{"formula": "Pt7PdSe8", "sg": "Pm, monoclinic", "xc": "r2SCAN", "remark": "doubtful: it includes the strain energy of another functional's geometry", "formation energy referenced to the P42/m phases of PdSe and PtSe [meV atom⁻¹]": -1.492}